Relaxed structures from a DFT study of Hf on Si's site next to Zr on Si's site in SiO2 (P3221)

They can include metastable forms, forms that only their symmetry keeps from distorting, and reference structures, such as a clean host or a free molecule. Many lattices were held, and may come from another functional. Learned potentials proposed many of the starting structures, and made any amorphous part.

A supercell with the defect (1 Hf, 96 O, 46 Si and 1 Zr atoms, charge -1, net moment 1 μB), relaxed in HSE06:
144
Lattice="-12.2981 4.2602 0 -2.4596 -12.7805 0 7.3788 4.2602 10.8321" pbc="T T T"
Si -13.522 -6.333 0.038
Si -5.99 -1.98 0.002
Zr -1.13 -1.78 0.023
Si -8.491 2.235 0.027
Si -11 -2.077 0.086
O -4.674 -10.261 0.597
O -2.141 -6.12 0.595
O -9.497 -1.893 0.639
O -7.03 2.544 0.636
O -12.079 -6.065 0.698
O -7.104 -6.091 0.664
O -4.544 -1.708 0.658
O -11.661 2.913 0.845
O -9.584 -6.762 1.135
O -4.626 -6.78 1.145
O -2.248 -11.07 1.187
O -11.977 -2.665 1.245
O -7.002 -2.47 1.164
O -9.395 1.678 1.239
O -4.615 1.774 1.161
O -2.164 -2.501 1.54
Si -3.718 -10.798 1.782
Si -6.079 -6.574 1.814
Si -1.155 -6.579 1.793
Si -11.019 -6.517 1.82
Si -8.47 -2.3 1.796
Si -6.064 2.02 1.816
Si -3.679 -2.243 1.927
Si -10.835 2.056 1.888
O -4.346 -3.615 2.425
O 0.724 -3.566 2.36
O -6.595 0.638 2.447
O -1.842 0.613 2.411
O -6.565 -7.951 2.498
O -11.476 -7.896 2.508
O -1.727 -7.925 2.465
O -8.957 -3.682 2.462
O -10.927 -5.36 2.938
O -1.105 -5.388 2.882
O -8.451 -1.157 2.931
O -3.614 -9.689 2.956
O -6.049 -5.47 2.992
O -6.005 3.126 2.991
O -3.741 -1.116 3.098
O 1.638 -1.315 3.232
Si -0.198 -4.211 3.508
Si -2.65 -8.574 3.61
Si -5.151 -4.297 3.626
Si -9.972 -4.238 3.587
Si -7.539 -0.008 3.586
Si -2.71 -0.001 3.636
Si -7.527 -8.531 3.663
Si -9.846 4.23 3.725
O -10.877 -3.06 4.205
O -1.132 -3.123 4.236
O -8.516 1.111 4.21
O -8.444 -7.365 4.291
O -3.557 -7.428 4.284
O -6.081 -3.202 4.345
O 1.44 1.058 4.336
O -3.583 1.157 4.323
O -1.695 -9.22 4.735
O -4.091 -4.885 4.69
O 0.748 -4.828 4.659
O -6.603 -0.649 4.736
O -1.702 -0.62 4.738
O -9.084 -4.867 4.763
O -4.188 3.615 4.855
O -8.824 3.695 4.857
Si 1.313 -6.166 5.328
Si -8.52 -6.212 5.424
Si -3.575 -6.243 5.378
Si -6.129 -2.018 5.439
Si -1.193 -2.005 5.389
Si -8.5 2.208 5.396
Si 1.33 2.228 5.44
Si -3.648 2.246 5.507
O -9.536 -1.53 5.935
O -2.113 -6.004 6.001
O -7.045 -5.879 5.989
O -7.011 2.235 5.981
O -4.685 -1.786 6.111
O 0.25 -1.761 6.06
O -2.175 2.503 6.106
O 2.779 2.522 6.066
O 0.336 -6.675 6.513
O -2.209 -2.501 6.54
O 2.736 -2.473 6.534
O -4.571 -6.65 6.567
O -7.168 -2.47 6.583
O 0.304 1.75 6.589
O -7.049 6.101 6.612
O -4.6 1.686 6.687
Si -6.06 -6.455 7.14
Si -8.654 -2.186 7.12
Si -1.115 -6.474 7.181
Si -3.638 -2.266 7.24
Si 1.292 -2.226 7.198
Si -6.124 1.752 7.237
Si -1.142 2.013 7.245
Si 3.781 2.055 7.261
O 2.909 -7.806 7.534
O -4.158 4.924 7.639
O -1.628 -7.854 7.837
O -6.636 0.315 7.781
O 3.237 0.651 7.832
O -4.125 -3.642 7.915
O 0.8 -3.599 7.881
O -1.665 0.647 7.911
O -1.075 -5.35 8.337
O 1.375 -1.093 8.341
O 3.699 -5.49 8.421
O -6.013 -5.396 8.366
O -3.52 -1.14 8.387
O -6.299 2.774 8.438
O -1.025 3.151 8.376
O 3.714 3.214 8.383
Si 2.154 -8.315 8.873
Si -0.172 -4.205 9.017
Si -7.588 -0.124 9.018
Si 2.354 0.003 9.009
Si -0.074 4.281 9.011
Si -5.067 -4.293 9.057
Si -2.611 0.01 9.051
Hf -5.337 4.354 9.072
O 1.175 -7.19 9.519
O 5.508 1.292 9.452
O 3.813 -3.202 9.641
O -1.137 -3.065 9.619
O -6.014 -3.17 9.704
O -3.581 1.112 9.699
O 1.447 1.133 9.707
O -1.012 5.396 9.685
O 5.714 4.157 9.975
O 3.26 -0.698 10.14
O -4.133 -4.927 10.205
O 0.705 -4.772 10.25
O -6.672 -0.707 10.207
O -1.67 -0.595 10.218
O 0.869 3.645 10.154
O -4.174 3.583 10.439
Si 1.236 -6.197 10.792
Si 3.769 -2.072 10.794
Si -1.18 -1.999 10.831
